DFT results

tetragonal B₂BaIrRh (space group I-4m2), neutral native Ir interstitial, 25-atom host supercell, chemical potentials taken from the elemental phases by r²SCAN-L (remark: doubtful: it includes the strain energy of another functional's geometry) => defect formation enthalpy ΔH_f 0.2 eV
Sc4Sb2PS (space group P2/m), neutral Sb-on-S antisite, 32-atom cell, from the pure elements by HSE06 (remark: doubtful: it includes the strain energy of another functional's geometry) => defect formation enthalpy ΔH_f 2.0 eV
monoclinic GeHf₃O₈ (space group P2/m), neutral O vacancy defect (site 4 of 4), 24-atom host supercell, chemical potentials taken from the elemental phases by MACE-MPA-0+D3(BJ) (machine-learned potential) => defect formation enthalpy ΔH_f 6.2 eV
trigonal Au₃In₄Sn₂ (space group P-3m1), neutral Au-on-Sn antisite, 36-atom host supercell, chemical potentials taken from the elemental phases by SOGGA (remark: doubtful: it includes the strain energy of another functional's geometry) => defect formation enthalpy ΔH_f 0.4 eV